compound & space group & case & functional & cell volume per atom [A^3/atom] \\
\hline
monoclinic Ir2Ni6TaSi3 & Pm & - & PBEsol & 12.0 \\
orthorhombic ordered Hf0.5Zr0.5O2 & Cmmm & at 12 GPa & PBEsol & 11.9 \\